Simulation summary

* Sr3Al2P4 (C2/c), at 300 K: r²SCAN median phonon MFP for thermal transport 60 nm, median group velocity of heat-carrying phonons 3.0 km/s, τ_median of heat-conducting phonons 17 ps
* Ba2AgBi (Fm-3m), at 300 K: r²SCAN+rVV10 median phonon MFP for thermal transport 5.8 nm, median group velocity of heat-carrying phonons 1.1 km/s, τ_median of heat-conducting phonons 5.4 ps